First-principles data

r²SCAN+rVV10 predicts that the reaction Al-O + NH3 → Al-NH2 + H-O of one molecule with one Al-O bond in amorphous Al3O3N (at one 1.98 Å bond picked as typical, with the attacked Al bonded to 3 O and 2 N, and the leaving O to 3 Al at angles of 88° and 123° to the bond, with the molecule beside it, before it reacts) (remark: a learned potential made the glass; other bonds change too) has a distance from the attacked Al to the leaving O of 3.70 Å, a distance from the attacked Al to the molecule's N of 1.91 Å, a distance from the molecule's N to the transferred H of 1.07 Å and a distance from the leaving O to the transferred H of 1.44 Å. r²SCAN+rVV10 predicts that the reaction Al-O + H2 → Al-H + H-O of one molecule with one Al-O bond in glassy LaAlO3 (after reaction, 1.76 Å bond chosen as representative, attacked AlO_4 site, leaving O bound to 2 Al and 1 La at 113° and 125° to the reacting bond) (remark: a learned potential made the glass; other bonds change too; the attacked bond doesn't fully break) has a distance from the attacked Al to the leaving O of 1.87 Å, a distance from the attacked Al to the molecule's attacking H of 1.88 Å, a distance from the molecule's attacking H to the transferred H of 2.22 Å and a distance from the leaving O to the transferred H of 1.02 Å.